Simulation summary

La3Pd4 [Cmcm] was studied in r2SCAN, where its spectral width of the hyperbolic regime equals 0.00 eV and its average interband dielectric loss factor ε″ over the 800–2500 nm band equals 33.